{"compound": "acid hydrolysis of the Si–O bond in the low-k organosilicate cluster model Si(CH3)2(OH)-OH by aqueous H3O⁺", "system": "microsolvated by 3 extra waters, 1 mol/L etchant, associative route", "method": "DLPNO-CCSD(T)/CBS//B3LYP-D4 plus ωB97M-V/SMD solvation", "remark": "this method missed its lab check; probably too high, as the hydronium must stay beside the bond", "Gibbs free energy of activation ΔG‡ at 25 °C for the greatest climb from the reactants or any previously reached minimum [kJ mol⁻¹]": 79.8, "log10 of the pseudo-first-order Eyring rate constant per bond in s⁻¹ at 25 °C and 1 mol/L etchant": -1.2}
{"compound": "IrO2", "space_group": "P42/mnm", "system": "In on Ir's site, rich limits set by the pure elements or spontaneous vacancies, ignoring other compounds", "method": "r²SCAN", "remark": "not checked against measurements", "dissolution energy of In from bulk In (Ir-rich) [eV]": -1.47, "dissolution energy of In from bulk In (O-rich) [eV]": -4.33}